Rb2TaSCl5 (I4mm), neutral tantalum vacancy defect, calculated in a cell of 36 atoms | r²SCAN | mean outward shift of the defect site's first shell of neighbours -0.420 Å | largest shift of a host atom 2.223 Å
Bi2Pd (Pa-3), neutral Bi vacancy, 24-atom cell | r²SCAN | mean outward shift of the defect site's first shell of neighbours -0.081 Å | largest shift of a host atom 0.477 Å
CoNi2Al3 (P4/mmm), neutral Co-on-Al antisite (site 2 of 3), 48-atom cell | PBEsol | mean outward shift of the defect site's first shell of neighbours -0.018 Å | largest shift of a host atom 0.064 Å
Ba2SrAg2 (P4/mbm), neutral Sr-on-Ag antisite, 30-atom cell | r²SCAN (remark: doubtful: the result may have an error that comes from the set-up or the analysis) | mean outward shift of the defect site's first shell of neighbours 0.181 Å
KCuC2 (P4_2/mmc), neutral potassium vacancy defect, calculated in a cell of 32 atoms | r²SCAN | mean outward shift of the defect site's first shell of neighbours 0.143 Å | largest shift of a host atom 0.355 Å
pyrolusite (manganese dioxide), neutral manganese vacancy defect, calculated in a cell of 24 atoms | PBEsol | mean outward shift of the defect site's first shell of neighbours 0.127 Å | largest shift of a host atom 0.178 Å
ordered Cd0.8Hg0.2Te (Cm), neutral mercury-on-tellurium antisite defect (site 5 of 5), calculated in a cell of 30 atoms | r²SCAN | mean outward shift of the defect site's first shell of neighbours 0.051 Å | largest shift of a host atom 0.329 Å
Ru7CoAl8 (Cmmm), neutral cobalt-on-ruthenium antisite defect (site 1 of 4), calculated in a cell of 32 atoms | r²SCAN | mean outward shift of the defect site's first shell of neighbours -0.028 Å | largest shift of a host atom 0.029 Å
Ta2Mo3 (R-3m), neutral tantalum vacancy defect, calculated in a cell of 35 atoms | r²SCAN (remark: doubtful: the result may have an error that comes from the set-up or the analysis) | mean outward shift of the defect site's first shell of neighbours -0.023 Å
gallium antimonide (P4_2/mnm), neutral gallium-on-antimony antisite defect, calculated in a cell of 32 atoms | r²SCAN | mean outward shift of the defect site's first shell of neighbours -0.166 Å | largest shift of a host atom 0.186 Å
La2Pd4Zn3In (P-4m2), neutral lanthanum vacancy defect, calculated in a cell of 30 atoms | r²SCAN | mean outward shift of the defect site's first shell of neighbours -0.020 Å | largest shift of a host atom 0.205 Å
InAl7P3As5 (Cm), neutral P vacancy (next to 2 Al and 2 In), 48-atom cell | r²SCAN | mean outward shift of the defect site's first shell of neighbours -0.187 Å | largest shift of a host atom 0.460 Å
Hf5In (P4/mmm), neutral In vacancy, 24-atom cell | r²SCAN | mean outward shift of the defect site's first shell of neighbours -0.044 Å | largest shift of a host atom 0.093 Å
Pt4NiCuAl9 (Cm), neutral Pt vacancy (site 1 of 4), 45-atom cell | r²SCAN | mean outward shift of the defect site's first shell of neighbours -0.252 Å | largest shift of a host atom 0.636 Å
Pb6CdSnS8 (P2/m), neutral sulfur vacancy defect (next to 5 Pb and 1 Sn), calculated in a cell of 32 atoms | r²SCAN | mean outward shift of the defect site's first shell of neighbours -0.096 Å | largest shift of a host atom 0.419 Å
TiFe2Al (P4/mmm), neutral iron vacancy defect, calculated in a cell of 32 atoms | r²SCAN (remark: doubtful) | mean outward shift of the defect site's first shell of neighbours -0.035 Å | largest shift of a host atom 0.075 Å
Au6Ag5Ge (Immm), neutral silver vacancy defect (site 2 of 3), calculated in a cell of 36 atoms | r²SCAN | mean outward shift of the defect site's first shell of neighbours -0.080 Å | largest shift of a host atom 0.206 Å
CaPt2B2C (I4/mmm), neutral boron vacancy defect, calculated in a cell of 30 atoms | r²SCAN | mean outward shift of the defect site's first shell of neighbours 0.052 Å | largest shift of a host atom 0.069 Å
NbRhSi (Pnma), neutral silicon-on-rhodium antisite defect, calculated in a cell of 24 atoms | r²SCAN | mean outward shift of the defect site's first shell of neighbours 0.091 Å | largest shift of a host atom 0.131 Å
Cd4Zn2S5Te (P3m1), neutral sulfur vacancy defect (site 2 of 5), calculated in a cell of 36 atoms | r²SCAN | mean outward shift of the defect site's first shell of neighbours -0.402 Å | largest shift of a host atom 0.647 Å
Co4NiCu3 (R-3m), neutral Ni-on-Cu antisite, 32-atom cell | r²SCAN | mean outward shift of the defect site's first shell of neighbours -0.013 Å | largest shift of a host atom 0.033 Å
H3SBr (R3m), neutral hydrogen vacancy defect, calculated in a cell of 35 atoms | r²SCAN+D3(BJ) | mean outward shift of the defect site's first shell of neighbours -0.389 Å | largest shift of a host atom 0.420 Å
V4Mo3Fe (P4/mmm), neutral iron-on-molybdenum antisite defect (8-fold site), calculated in a cell of 32 atoms | PBEsol | mean outward shift of the defect site's first shell of neighbours -0.031 Å | largest shift of a host atom 0.041 Å
NbW2Mo5 (I4/mmm), neutral molybdenum vacancy defect (next to 2 Mo, 2 Nb and 4 W), calculated in a cell of 32 atoms | r²SCAN | mean outward shift of the defect site's first shell of neighbours -0.029 Å | largest shift of a host atom 0.060 Å